Simulation summary

| formula | case | functional | remark | result |
|---|---|---|---|---|
| dissociation of adsorbed MoO₂Cl₂ into adsorbed MoO₂Cl and Cl on Si-precovered Mo(321) (5.4 Si atoms per nm²) | 1.11 nm² cell | harmonic transition-state theory on rev-vdW-DF2 | this method missed its lab check on clean surfaces' barriers; the barrier may be too high, as the path starts above the reactants' lowest state; may be too fast, as any rise to the separated fragments isn't counted | log10 of the probability of reaction per surface impingement from the gas at 300 °C 0.0 |
| reaction Rh(EtCp)(cod)* → Rh(EtCp)* + cod* on Rh(111) precovered with 7.6 O per nm² | 1.57 nm² cell, cod: 1,5-cyclooctadiene | harmonic transition-state theory on rev-vdW-DF2 | this method missed its lab check on clean surfaces' barriers; the layer has a lower arrangement that the search missed; the search may have missed a lower arrangement of the layer; the path may rise further; only an estimate, as no saddle converged; may be too fast, as any rise to the separated fragments isn't counted | log10 of the reactive sticking coefficient at 300 °C, neglecting site blocking by the layer -4.7 |
| the reaction Ir(C2H4)2(Cp)* → Ir(C2H4)(Cp)* + C2H4* on Ir(111) precovered with 1.2 (Cp) per nm² | 1.61 nm² cell | harmonic transition-state theory on RPBE//rev-vdW-DF2 | no saddle was found on the path; may be too fast, as any rise to the separated fragments isn't counted | log10 of the reactive sticking coefficient at 300 °C, neglecting site blocking by the layer -20.2 |
| O₂* splitting into 2 O* on Ru(101̄5) precovered with 1.2 dmbd per nm² | 1.69 nm² cell, dmbd: 2,3-dimethylbutadiene | harmonic transition-state theory on r²SCAN+rVV10//rev-vdW-DF2 | the same calculation in rev-vdW-DF2 missed its lab check on clean surfaces' barriers; any barrier to entering the layer is left out | log10 of the reactive sticking coefficient at 300 °C, neglecting site blocking by the layer 0.0 |